{"compound": "Ni₂LiSi", "system": "thin film exposing the (110) face, about 10 Å thick, with cadmium in place of the outermost lithium", "method": "LDA", "density of states N(E) averaged over approximately EF ± 0.2 eV [states/eV per atom]": 0.571}
{"compound": "hexagonal Sn₃Ir₂Ti₃", "space_group": "P6̄2m, No. 189", "system": "W atom occupying a Ti lattice site (WTi), sublattice concentration 1/9", "method": "PET-OMAD-S (machine-learned potential)", "energy of substitution [eV]": 2.1}
{"compound": "cubic copper germanide", "space_group": "Pm3̄m, No. 221", "system": "(311) slab, d_slab = 4.4 Å", "method": "HSE06", "work function [eV]": 4.4, "observed": "Cu3Ge (ε1 (orthorhombic), Pmmn): work function = 4.47 eV (film, epitaxial on c-plane sapphire, twinned, average over surface, KPFM)"}
{"compound": "orthorhombic CdMg₂Se₂Te", "space_group": "Cmc2₁, No. 36", "system": "(100) slab, d_slab = 6.5 Å", "method": "r2SCAN", "valence band maximum below the vacuum level [eV]": 6.0}
{"compound": "hexagonal Pt₃B", "space_group": "P6₃22, No. 182", "system": "C atom occupying a B lattice site (CB), sublattice concentration 1/6", "method": "PBEsol", "density of states N(E) averaged over approximately EF ± 0.4 eV [states/eV per atom]": 0.422}
{"compound": "tetragonal Au₂BaSi", "space_group": "I4₁/amd, No. 141", "system": "(110) slab, d_slab = 3.8 Å", "method": "LAK", "valence band maximum below the vacuum level [eV]": 3.5}
{"compound": "rhombohedral Sc₄C₂Bi", "space_group": "R3̄m, No. 166", "system": "Ge atom occupying a Bi lattice site (GeBi), sublattice concentration 1/4", "method": "PBEsol", "energy of substitution [eV]": 0.0}
{"compound": "monoclinic In₂PdSr₂", "space_group": "C2/m, No. 12", "method": "PET-MAD-S 1.6 (machine-learned potential)", "mean atomic volume [Å^3/atom]": 30}